With DD-PBE0, we obtain for oxygen vacancy (V_O) in amorphous indium zinc oxide with In:Zn = 1:3 (averaged across sites, E_F at the CBM, relative to half the O₂ energy) (remark: a learned potential made the glass; not checked against measurements; some of its traps are shallow in r2SCAN, and may ionise in a larger cell) a ΔE_f (charge 0) of 3.43 eV.